Calculated properties

Cu4Zn2Al in I4/mmm / r²SCAN / enthalpy of formation -0.03 eV atom⁻¹
V5NbC2N4 in Amm2 / HSE06 (remark: doubtful: it includes the strain energy of another functional's geometry) / enthalpy of formation -0.77 eV atom⁻¹
GdGaAl3 in I4mm / HSE06 / enthalpy of formation -0.36 eV atom⁻¹
Ca2AlTaO6 in R-3 / MS0 / enthalpy of formation -3.26 eV atom⁻¹
Mg2TiSn in P4/mmm / AM05 / enthalpy of formation -0.16 eV atom⁻¹
BaMg2Bi2O8 in R-3 / r²SCAN / enthalpy of formation -1.79 eV atom⁻¹
Zr2TiZn in P4/mmm / PET-MAD-S 1.6 (machine-learned potential) (remark: doubtful: it relaxed to a cell whose proportions differ from the given one's by over 8%) / enthalpy of formation -0.12 eV atom⁻¹
Ba4BiAs3O10 in P1 / PBEsol / enthalpy of formation -2.10 eV atom⁻¹
LaAu2InO4 in P-3m1 / r²SCAN / enthalpy of formation -1.66 eV atom⁻¹
ErOF in P4/nmm / r²SCAN / enthalpy of formation -3.82 eV atom⁻¹
TiMoRuPt in Pmmm / OFR2 / enthalpy of formation -0.41 eV atom⁻¹
LaNbO4 in I4_1/a / LDA (remark: doubtful: it includes the strain energy of another functional's geometry) / enthalpy of formation -3.53 eV atom⁻¹
Cu6SnSb in Fm-3m / mBEEF / enthalpy of formation 0.02 eV atom⁻¹
TiMnCoGe in F-43m / GAM / enthalpy of formation -0.37 eV atom⁻¹
orthorhombic-II ZrO2 / r²SCAN+D3(BJ) (remark: doubtful: it includes the strain energy of another functional's geometry) / enthalpy of formation -3.71 eV atom⁻¹; vs measured: ZrO2 (baddeleyite, P21/c): formation enthalpy = -258.2 kcal/mol, or -3.732 eV/atom
Cs2SrSnTe4 in I-42m / LDA (remark: doubtful: it includes the strain energy of another functional's geometry) / enthalpy of formation -0.91 eV atom⁻¹